{"compound": "FeNi", "space_group": "R-3m", "method": "DFT-r2SCAN", "remark": "doubtful: it includes the strain energy of another functional's geometry", "ΔE relative to the CsCl-type structure [meV atom⁻¹]": -32.40}